Calculated properties

| crystal | symmetry | system | method | ΔE_rxn for hydrolytic decomposition yielding PH3 [eV per H₂O] |
|---|---|---|---|---|
| CsZnP | P63/mmc | anion: P | r2SCAN | -0.68 |